cesium potassium copper oxide CsK2CuO2 (space group I4/mmm) | r²SCAN | VB-edge O(p) orbital fraction: 53 % | VB-edge orbital contribution from Cu(d): 43 %
Ra3In2O5Cl2 (space group I4/mmm) | r2SCAN+rVV10 | VB-edge O(p) orbital fraction: 93 %